Simulation summary

Mn$_3$C$_2$ (R-3c, no. 167) by PET-OMat-S (machine-learned potential) → volume 9 Å³ per atom
La$_2$STe$_2$ (Cmc2$_1$, no. 36), Sb$_{Te}$ (10-fold site), 1 of 12 replaced by LDA → net spin moment of the cell 1 μB, largest spin moment on one atom 0.568 μB
In$_2$AlN$_2$P (Imm2, no. 44) by PET-OMAD-S (machine-learned potential) (remark: without LO-TO splitting) → highest zone-center phonon 555 cm⁻¹
In$_5$GaAs$_2$Sb$_4$ (Pm, no. 6) by HSE06 → density of states within about 0.4 eV of the Fermi level 0.415 states/eV per atom
Gd$_2$S$_3$(001) surface (Pnma, no. 62), 7.5 Å thick layer by r2SCAN → calculated band gap 1.9 eV; vs expt.: bulk Gd2S3 (phase not stated): band gap = 2.55 eV
Mo$_5$B$_2$P (Fmmm, no. 69), As$_{P}$, 1 of 4 replaced by MACE-MPA-0 (machine-learned potential) → substitution energy 1.1 eV
YB6 (Pm-3m), C substituting for B, 1 in 24 by HISS → density of states within about 0.4 eV of the Fermi level 0.105 states/eV per atom
B2 ScAg(110) surface, 12.0 Å thick layer by PET-OMat-S (machine-learned potential) → surface energy 1.0 J/m²
Hf$_{12}$In$_3$Ga (P4/mmm, no. 123), V$_{Hf}^{×}$ (site 5 of 5), 32-atom cell, chemical potentials of the pure elements by PBEsol → formation energy 2.3 eV
AsS (C2/m, no. 12) by rVV10 → density of states within about 0.4 eV of the Fermi level 0.124 states/eV per atom
Ga$_3$B$_5$In$_4$P$_8$As$_4$ (C2, no. 5) by PET-OMat-S (machine-learned potential) → formation energy -0.1 eV per atom
Cd$_5$ZnS$_6$ (R3, no. 146), Cl$_{S}$ (site 4 of 4), 1 of 12 replaced by PBEsol → substitution energy 0.8 eV